Ag2TaNbO6 (P4/m) | DFT-PBE | Debye temperature ΘD from the average sound velocity 468.1 K
O2 Sn1 Zn1 (Pm) | PBE+D3(BJ) | Debye temperature ΘD from the average sound velocity 231.5 K